DFT results

formula, space group, system, theory, remark, result
"Ge(100)-(2×1), with one H on each dimer atom", -, "adsorbed product of the step Ge-H* + AlMe2(OiPr) → Ge-AlMe(OiPr)* + CH4, coverage 0.78 per nm²", r2SCAN on r2SCAN+rVV10 geometries, the product may have lower forms, shift of the vacuum level by the adsorbate (relative to the adsorbate-free surface) -0.08 eV
silicon carbide (SiC), F-43m, "under (110)[1-10] shear, all other stress components relaxed", DFT-r2SCAN, -, strain normal to the plane (at 21% shear strain) -2.4 %; strain normal to the plane (at 24.5% shear strain) -3.2 %; strain normal to the plane (at 28% shear strain) -4.0 %; strain normal to the plane (at 31.5% shear strain) -4.9 %; strain normal to the plane (at 35% shear strain) -5.7 %; strain normal to the plane (at 38.5% shear strain) -6.6 %
zinc blende Al0.67Sc0.33N with Zn on 8.33% of the cation sites and Hf on 8.33% of the cation sites, -, "stress-free, one quasi-random Al24Sc16Hf4Zn4N48 cell", DFT (LDA), not checked against measurements, energy relative to the wurtzite phase 121.7 meV per formula unit
ordered Mg0.25Zn0.75Se, P-43m, "substitutional Ta on the Zn site, atomically ordered alloy", DFT-HSE06, -, "distance from the Ta atom to its nearest neighbour, Se (charge 0) 2.50 Å; displacement of the Ta atom from the lattice site (charge 0) 0.39 Å"
"O2 adsorbed on GaN(0001), with three F for every four top Ga atoms", -, "coverage 0.95 per nm², intact", ωB97M-V//r2SCAN+rVV10, not checked against measurements; the slab has an unscreened polarization field, adsorption energy (negative if bound) -0.19 eV
Si vacancy near the interface of SiO2 on the (11-20) face of 4H-SiC, -, "in 4H-SiC at 0.7 Å from interface 2, a (3C, 1O)-coordinated site", HISS, one site in one model; the defect moves or rebonds away from this site; includes a wider rearrangement of the stack; its rebonding leaves an atom further out short of a bond; not converged with the cell's size; a broken-symmetry spin state; the same calculation in HSE06 missed its lab check, effective correlation energy U (charge +1) 1.77 eV
clean Ir(111), -, "gain peak (mostly the scissor of CH2 bonded to two C) in the infrared difference spectrum (after less before, reacting groups only, field normal to the surface, 20 cm-1 line width) of the step Ru(EtCp)2 → C14H17Ru* + H* (Ru(EtCp)2 dissociates at a C-H bond of an ethyl's CH3), cell area 1.0 nm²", r2SCAN+rVV10, not checked against measurements; the product may have lower forms, "infrared intensity gained (per cell, as that of one line of the same height) 1.6 km/mol"
the gas-phase dissociative ionization e⁻ + WF5(NiPr2) → WF4(NiPr2)⁺ + F + 2 e⁻, -, -, ωB97M-V//ωB97X-D3(BJ), not checked against measurements, thermochemical threshold energy at 0 K 11.75 eV
amorphous In-Ga-Zn oxide (In:Ga:Zn = 1:1:4), -, "O atom (bonded to 1 Ga and 3 Zn; 3.06 Å from the defect) at interstitial H (charge -1; as H on metal; nearest metals Zn at 1.6 Å, Zn at 1.8 Å, Zn at 2.7 Å, Zn at 3.0 Å and Ga at 3.1 Å)", HSE06 on r2SCAN geometries, such values missed their lab check; a learned potential made the glass; usually not the lowest form at this charge, quadrupole coupling C_Q of ¹⁷O 3.30 MHz
"V_O defect in amorphous In-Al oxide, In/Al = 2/1", -, -, DFT-HSE06, "a learned potential made the glass; probably too shallow; leaves out levels buried in the valence band; some of its traps are shallow in r2SCAN, and may ionise in a larger cell", standard deviation over sites of the filled Kohn-Sham defect level (charge 0) 0.36 eV
monoclinic HfO2, P21/c, "Sr on Hf's site next to a vacancy of O, charge +1, spin 1/2, on the O site with 3 Hf at a mean 2.08 Å, about C1 symmetry, nucleus: O with 3 Hf at 2.04 to 2.20 Å, 2.97 Å from the atom with the most spin", r2SCAN on HSE06 geometries, this charge is never the stable one, quadrupole coupling eQVzz/h of ¹⁷O 1.17 MHz; net spin on the atom (in its Voronoi cell) 0.025 electrons
amorphous In-Zn oxide (In:Zn = 1:5), -, "O atom (bonded to 1 In and 3 Zn at 1.96 to 2.12 Å), defect-free, quenched sample 6", HSE06 on r2SCAN geometries, "such values missed their lab check; a learned potential made the glass; the sign means little, as η is near 1", quadrupole coupling C_Q of ¹⁷O 1.05 MHz
zincblende indium phosphide, F-43m, "complex formed by a P vacancy defect and substitutional Mg on the In site, charge +1, spin 1/2, about C3v symmetry, nucleus: P with 4 In at 2.55 to 2.56 Å, 6.31 Å from the atom with the most spin, mean of 6 alike", r2SCAN on HSE06 geometries, this charge is never the stable one; the isotropic part lacks core polarization, isotropic ³¹P hyperfine coupling a 14.3 MHz; axial ³¹P hyperfine coupling b (A∥ = a + 2b) 1.40 MHz
aqueous cleavage of the Si-C bond of Si(OH)F2-CH2SiH3 (a cluster model of SiC or SiCO) by OH⁻ with N(CH3)4⁺, -, "extra explicit H2O: 3, etchant: 1 mol/L, preassociated, mechanism: associative", ωB97M-V/SMD//B3LYP-D4, this method missed its lab check, "Gibbs energy of the reactant complex relative to the separated reactants (25 °C) -35.0 kJ/mol; Gibbs energy of the first transition state relative to the separated reactants (Si-O forms and 2 H transfers, 25 °C) 23.5 kJ/mol; Gibbs energy of the intermediate relative to the separated reactants (adduct, 25 °C) -42.0 kJ/mol; Gibbs energy of the second transition state relative to the separated reactants (Si-C breaks and H transfer, 25 °C) 84.9 kJ/mol; Gibbs energy of the product complex relative to the separated reactants (25 °C) -138.4 kJ/mol"
added Sn atom in a-Si2N2O, -, "charge state +1, E_F at midgap, averaged over the lowest-energy site of each cell", DFT-r2SCAN, not checked against measurements; a learned potential made the glass; the guest binds to a flaw of the glass in some cells, solution energy (against bulk Sn) 2.57 eV; solution energy (against a free Sn atom) -0.56 eV
Rh, Fm-3m, "Mn-Mn pair (Mn on Rh's site), 108-site supercell, 3.78 Å apart, on lattice sites 3.81 Å apart, sharing 4 host neighbours, parallel moments", DFT-r2SCAN, "this functional magnetizes the host in some of these cells, perhaps spuriously", magnetic moment of Mn 3.71 μB